First-principles data

When CuNCO [P2₁/m, No. 11] ((001) biaxial strain, ε = +1.5%) is calculated with GLLB-SC, the computed band-gap energy is 5.3 eV.
We ran HLE16 on In₃Ga₃NP₄As [P1, No. 1] ((010) biaxial strain, ε = -1.5%) and found that its computed band-gap energy is 0.9 eV.
We ran hybrid DFT (HSE06) on In₃Ga₄P₆As [R3m, No. 160] and found that its computed band-gap energy is 1.6 eV.
When Ga₂Al₂NSb₃ [P3m1, No. 156] is calculated with r²SCAN+rVV10, the computed band-gap energy is 0.0 eV.
When AgHgF₅ [Immm, No. 71] is calculated with hybrid DFT (HSE06), the computed band-gap energy is 0.0 eV.
When Sr5O4Se [C2/m] is calculated with DFT-PBEsol, the computed band-gap energy is 2.0 eV.
We ran DFT-PBEsol on RbIrAsO6 [P312] and found that its computed band-gap energy is 0.0 eV.
We ran DFT-PBEsol on CuMoSe₄ [P1, No. 1] (P1 site ordering, fraction of unlike pairs = 67%) and found that its computed band-gap energy is 0.0 eV.